Computed values

YSm2Mg (#99) | PBEsol | average DOS within approximately ±0.2 eV of the Fermi level 4.571 states/eV per atom | average band velocity magnitude at E<sub>F</sub> 0.652 10⁵ m/s | spin polarization near E<sub>F</sub> 73.32 % | Hill shear modulus 14.66 GPa | polycrystalline Young's modulus (Hill) 37.27 GPa | elastic constant C<sub>11</sub> 42.79 GPa